At the r2SCAN level, ScPdSn (space group P6̄2c, no. 190) shows a R(450 nm) of 50 %, a R(550 nm) of 51 %, a R(633 nm) of 53 % and a R(650 nm) of 53 %. According to r²SCAN+rVV10, Rb₂IrBr₂Cl₄ (space group I4/mmm, no. 139) has a R(450 nm) of 12 %, a R(550 nm) of 10 %, a R(633 nm) of 10 % and a R(650 nm) of 10 %. According to r2SCAN, Ba₆ON₂F₃ (space group C2/m, no. 12) has a R(450 nm) of 15 %, a R(550 nm) of 12 %, a R(633 nm) of 10 % and a R(650 nm) of 9 %. At the r2SCAN level, SrPtSn (space group P6̄2m, no. 189) shows a R(450 nm) of 44 %, a R(550 nm) of 55 %, a R(633 nm) of 52 % and a R(650 nm) of 52 %. At the r2SCAN level, Y₅Ru₃ (space group I4/mcm, no. 140) shows a R(450 nm) of 60 %, a R(550 nm) of 54 %, a R(633 nm) of 56 % and a R(650 nm) of 56 %. According to r2SCAN, Zr₃Ru₄Zn (space group R3̄m, no. 166) has a R(450 nm) of 52 %, a R(550 nm) of 51 %, a R(633 nm) of 48 % and a R(650 nm) of 47 %. At the r2SCAN level, Ca₄GaSn (space group C2/c, no. 15) shows a R(450 nm) of 48 %, a R(550 nm) of 53 %, a R(633 nm) of 49 % and a R(650 nm) of 50 %. According to r2SCAN, Y₃ScPd₄ (space group Pmmm, no. 47) has a R(450 nm) of 35 %, a R(550 nm) of 46 %, a R(633 nm) of 60 % and a R(650 nm) of 62 %. At the r2SCAN level, CoPdZn₂ (space group P4/mmm, no. 123) shows a R(450 nm) of 46 %, a R(550 nm) of 52 %, a R(633 nm) of 55 % and a R(650 nm) of 56 %. At the r2SCAN level, BaSr₃Zn₄ (space group P4/mmm, no. 123) shows a R(450 nm) of 64 %, a R(550 nm) of 63 %, a R(633 nm) of 62 % and a R(650 nm) of 62 %. According to r2SCAN, Sr3Ag2In (space group P4/mmm) has a R(450 nm) of 49 %, a R(550 nm) of 55 %, a R(633 nm) of 44 % and a R(650 nm) of 44 %. According to r2SCAN, Ni2RhInB (space group P4/mmm) has a R(450 nm) of 42 %, a R(550 nm) of 51 %, a R(633 nm) of 51 % and a R(650 nm) of 51 %. At the r2SCAN level, Zr6FeAu2 (space group P-62m) shows a R(450 nm) of 53 %, a R(550 nm) of 53 %, a R(633 nm) of 57 % and a R(650 nm) of 56 %. At the r2SCAN level, YScZn₄ (space group Immm, no. 71) shows a R(450 nm) of 36 %, a R(550 nm) of 48 %, a R(633 nm) of 60 % and a R(650 nm) of 60 %. According to r2SCAN, SmPdIn (space group P6̄2m, no. 189) has a R(450 nm) of 47 %, a R(550 nm) of 51 %, a R(633 nm) of 50 % and a R(650 nm) of 51 %. According to r²SCAN+rVV10, La₂PtSe (space group R3̄m, no. 166) has a R(450 nm) of 25 %, a R(550 nm) of 17 %, a R(633 nm) of 22 % and a R(650 nm) of 27 %. According to r2SCAN, La2ScGa (space group P21/m) has a R(450 nm) of 59 %, a R(550 nm) of 59 %, a R(633 nm) of 60 % and a R(650 nm) of 60 %. According to r2SCAN, Sc₃ZrB₈ (space group P6/mmm, no. 191) has a R(450 nm) of 43 %, a R(550 nm) of 41 %, a R(633 nm) of 34 % and a R(650 nm) of 32 %. According to r2SCAN, MnRuSi₂ (space group Pmma, no. 51) has a R(450 nm) of 46 %, a R(550 nm) of 43 %, a R(633 nm) of 43 % and a R(650 nm) of 42 %. According to r2SCAN, FeNi₂Cu (space group P4/mmm, no. 123) has a R(450 nm) of 63 %, a R(550 nm) of 65 %, a R(633 nm) of 62 % and a R(650 nm) of 62 %. According to r2SCAN, NbAuIn₂ (space group P4/mmm, no. 123) has a R(450 nm) of 46 %, a R(550 nm) of 46 %, a R(633 nm) of 45 % and a R(650 nm) of 45 %. According to r²SCAN+rVV10, Y₆Ge₂As₃Te (space group C2/m, no. 12) has a R(450 nm) of 33 %, a R(550 nm) of 31 %, a R(633 nm) of 34 % and a R(650 nm) of 34 %. According to r2SCAN, Ca₂Au₆In₃ (space group Cmmm, no. 65) has a R(450 nm) of 70 %, a R(550 nm) of 75 %, a R(633 nm) of 76 % and a R(650 nm) of 77 %. According to r²SCAN+rVV10, NpBi (space group Fm-3m) has a R(450 nm) of 39 %, a R(550 nm) of 38 %, a R(633 nm) of 39 % and a R(650 nm) of 39 %. At the r2SCAN level, Y₄Pd₂Zn (space group R3̄m, no. 166) shows a R(450 nm) of 32 %, a R(550 nm) of 49 %, a R(633 nm) of 53 % and a R(650 nm) of 56 %. According to r2SCAN, ScIr₂Ga (space group P4/mmm, no. 123) has a R(450 nm) of 46 %, a R(550 nm) of 56 %, a R(633 nm) of 52 % and a R(650 nm) of 51 %. According to r2SCAN, Mg₂AgGa₂Al₂ (space group C2/m, no. 12) has a R(450 nm) of 74 %, a R(550 nm) of 71 %, a R(633 nm) of 70 % and a R(650 nm) of 70 %. According to r2SCAN, La₃Mg₃Zn₈ (space group Immm, no. 71) has a R(450 nm) of 64 %, a R(550 nm) of 62 %, a R(633 nm) of 63 % and a R(650 nm) of 63 %. According to r²SCAN+rVV10, BaMgAs₂ (space group I4/mmm, no. 139) has a R(450 nm) of 24 %, a R(550 nm) of 14 %, a R(633 nm) of 32 % and a R(650 nm) of 41 %. At the r2SCAN level, Ti3RuRh2 (space group P4/mmm) shows a R(450 nm) of 51 %, a R(550 nm) of 48 %, a R(633 nm) of 48 % and a R(650 nm) of 48 %. According to r2SCAN, La₂Mg₃Zn₂ (space group C2/m, no. 12) has a R(450 nm) of 63 %, a R(550 nm) of 67 %, a R(633 nm) of 65 % and a R(650 nm) of 64 %. According to r2SCAN, Y5Ir4In (space group P4/mmm) has a R(450 nm) of 40 %, a R(550 nm) of 46 %, a R(633 nm) of 58 % and a R(650 nm) of 58 %.